Computed values

Zr$_9$Ni$_{11}$ (space group I4/m), r2SCAN-optimized geometry; PBEsol + Boltzmann transport with a constant relaxation time (remark: the same calculation in r2SCAN missed its lab check on Hall coefficients for a constant mean free path); ordinary Hall coefficient R$_0$ at 295 K in a weak field parallel to a (negative for electron-like carriers): 2.60 ×10⁻¹⁰ m³/C; ordinary weak-field Hall coefficient at 295 K with the field along the c axis (negative for electron-like carriers): 6.18 ×10⁻¹⁰ m³/C; directional mean of the ordinary Hall coefficient for ω$_{cτ}$ ≪ 1 at 295 K (R$_H$ < 0 for electrons): 3.79 ×10⁻¹⁰ m³/C
CaZnSn (space group P6$_3$mc), r2SCAN-optimized geometry; r2SCAN + SOC + Boltzmann transport with a constant mean free path (remark: the same calculation in r2SCAN missed its lab check; the mean Hall coefficient's sign depends on the scattering that is assumed); ordinary Hall coefficient R$_0$ at 295 K in a weak field parallel to a (negative for electron-like carriers): -6.39 ×10⁻¹⁰ m³/C; ordinary weak-field Hall coefficient at 295 K with the field along the c axis (negative for electron-like carriers): -24.4 ×10⁻¹⁰ m³/C; directional mean of the ordinary Hall coefficient for ω$_{cτ}$ ≪ 1 at 295 K (R$_H$ < 0 for electrons): -12.4 ×10⁻¹⁰ m³/C
Ca$_3$Tl$_5$ (space group Cmcm), structure optimized with r2SCAN, axes chosen so that c > a > b; PBEsol + Boltzmann transport with a constant mean free path (remark: the same calculation in r2SCAN missed its lab check; a component's sign depends on the scattering that is assumed); ordinary Hall coefficient R$_0$ at 295 K in a weak field parallel to a (negative for electron-like carriers): -5.30 ×10⁻¹⁰ m³/C; ordinary R$_H$ (B ∥ b, B → 0, 295 K): 3.56 ×10⁻¹⁰ m³/C; ordinary weak-field Hall coefficient at 295 K with the field along the c axis (negative for electron-like carriers): 1.40 ×10⁻¹⁰ m³/C; directional mean of the ordinary Hall coefficient for ω$_{cτ}$ ≪ 1 at 295 K (R$_H$ < 0 for electrons): -0.114 ×10⁻¹⁰ m³/C
La$_2$Ni$_5$B$_4$ (space group C2/m), r²SCAN geometry, b < c < a setting; HSE06 + Boltzmann transport with a constant relaxation time (remark: the same calculation in r2SCAN missed its lab check on Hall coefficients for a constant mean free path; so anisotropic that a polycrystal's value can lie far from the mean); directional mean of the ordinary Hall coefficient for ω$_{cτ}$ ≪ 1 at 295 K (R$_H$ < 0 for electrons): -3.96 ×10⁻¹⁰ m³/C